First-principles data

| crystal | system | theory | remark | result |
|---|---|---|---|---|
| an O vacancy near the interface of amorphous Al2O3 on bixbyite In2O3(001) | 4.8 Å into the bixbyite In2O3 from interface 2, total charge 0, reaction: the O vacancy + H2 → 2 H on its cations | HISS + transition-state theory with a kT/h prefactor | one path at one site in one model; not checked against measurements | log10 of the ZPE-corrected forward rate constant in s⁻¹ at 125 °C 5.8; log10 of the ZPE-corrected forward rate constant in s⁻¹ at 400 °C 8.9; log10 of the backward rate constant in s⁻¹, including ZPE correction, at 125 °C -8.2; log10 of the backward rate constant in s⁻¹, including ZPE correction, at 400 °C 0.6 |
| near-interface regular Al–O bond, a-Al₂O₃ on a-InGaZnO₄ | 0.8 Å into the amorphous Al2O3 from interface 2, total charge 0, reaction: Al-O + H2 → Al-H + H-O | HSE06 + transition-state theory with a kT/h prefactor | one path at one site in one model; not checked against measurements | log10 of the ZPE-corrected forward rate constant in s⁻¹ at 125 °C 5.6; log10 of the ZPE-corrected forward rate constant in s⁻¹ at 400 °C 8.8 |
| arsenic dangling bond with two Ga back-bond neighbors near the interface between Al₂O₃ and As-terminated GaAs(001) | 0.7 Å into the GaAs from interface 1, the upper As-terminated (001) face of GaAs against Al2O3, total charge 0, reaction: As-H → bare As + H in a nearby bond | RPBE + transition-state theory with a kT/h prefactor | one path at one site in one model; the bonds that change differ from those named; not checked against measurements | log10 of the ZPE-corrected forward rate constant in s⁻¹ at 125 °C -4.4; log10 of the ZPE-corrected forward rate constant in s⁻¹ at 400 °C 2.9; log10 of the backward rate constant in s⁻¹, including ZPE correction, at 125 °C 8.6; log10 of the backward rate constant in s⁻¹, including ZPE correction, at 400 °C 10.6 |
| O-vacancy defect near the interface of an amorphous Hf₀.₅Zr₀.₅O₂ film on amorphous SiO₂ | 0.3 Å into the amorphous Hf0.5Zr0.5O2 from interface 1, total charge +1, reaction: H in the O vacancy → the vacancy + H on a nearby anion | r2SCAN + transition-state theory with a kT/h prefactor | one path at one site in one model; not checked against measurements | log10 of the ZPE-corrected forward rate constant in s⁻¹ at 125 °C -13.9; log10 of the ZPE-corrected forward rate constant in s⁻¹ at 400 °C -2.7 |
| threefold-coordinated Si with back bonds to one Ge, one O and one Si near the interface of HfO₂/SiO₂ on Si-strained Si₀.₇₅Ge₀.₂₅(001) | 0.6 Å into the Si0.75Ge0.25 from interface 1, the upper (001) face of Si0.75Ge0.25 against SiO2, total charge 0, reaction: among the atoms of Si-Cl + H2O, a step that breaks Si-Cl and O-H and forms Si-O, Hf-Cl and O-H | HSE06 + transition-state theory with a kT/h prefactor | one path at one site in one model; a more direct path may be much lower; not checked against measurements | log10 of the ZPE-corrected forward rate constant in s⁻¹ at 125 °C -10.2; log10 of the ZPE-corrected forward rate constant in s⁻¹ at 400 °C -0.5; log10 of the backward rate constant in s⁻¹, including ZPE correction, at 125 °C -36.9; log10 of the backward rate constant in s⁻¹, including ZPE correction, at 400 °C -16.3 |
| twofold-coordinated N with a dangling bond (bonded to two Si) near Si₃N₄/Al₀.₂₅Ga₀.₇₅N interfaces on polar Al₀.₂₅Ga₀.₇₅N faces | 1.8 Å into the amorphous Si3N4 from interface 2, the N face, (000-1), of Al0.25Ga0.75N against Si3N4, total charge 0, reaction: among the atoms of N• + H2, a step that breaks N-H and N-H and forms N-Si, N-H and Si-H | RPBE + transition-state theory with a kT/h prefactor | one path at one site in one model; a more direct path may be much lower; not checked against measurements | log10 of the ZPE-corrected forward rate constant in s⁻¹ at 125 °C -9.8; log10 of the ZPE-corrected forward rate constant in s⁻¹ at 400 °C -0.3 |
| a Si dangling bond (backed by two O and one Ge) near the interface of SiO2 on Ge(001) | 1.1 Å into the amorphous SiO2 from interface 2, total charge 0, reaction: Si• + HF → Si-F + H | HISS + transition-state theory with a kT/h prefactor | one path at one site in one model; the released atom ends up bonded, not free; not checked against measurements | log10 of the ZPE-corrected forward rate constant in s⁻¹ at 125 °C 10.0; log10 of the ZPE-corrected forward rate constant in s⁻¹ at 400 °C 11.4 |
| host O atom near the interface of a-HfO₂ on a-InGaZnO₄ | 1.4 Å into the amorphous InGaZnO4 from interface 1, total charge +1, reaction: O-H → H on another O, sought towards the channel's middle | HSE06 + transition-state theory with a kT/h prefactor | one path at one site in one model; not checked against measurements | log10 of the ZPE-corrected forward rate constant in s⁻¹ at 125 °C 8.3; log10 of the ZPE-corrected forward rate constant in s⁻¹ at 400 °C 10.4 |